Calculated properties

Calculations on monoclinic Cs₂KInCl₄ (space group P2/m) with DFT-r2SCAN yield a ρ of 3.146 g/cm3, a ⟨dNN⟩ of 3.267 angstrom, a unit cell dimension a of 8.163 angstrom, a unit-cell edge length b of 4.707 angstrom, a unit-cell edge length c of 8.174 angstrom and a conventional-cell β of 109.3 °. With DFT (LDA), we obtain for Mn2SnS4 (space group Cmmm) a magnetic moment of 0.00 Bohr magnetons per atom. With DFT-PBEsol, we obtain for tetragonal CaAuZn₂Si (space group I4mm) (ε_[100] = -1.2%, uniaxial) (remark: without LO-TO splitting) a highest phonon wavenumber at q = 0 (without LO–TO splitting) of 342 cm-1. With DFT-PBEsol, we obtain for RbCuAg2TeSe (space group Cm) a speed of sound (longitudinal, polycrystalline) of 2.269 km/s, an isotropic aggregate VS of 1.304 km/s and a ΘD (elastic) of 137.5 K.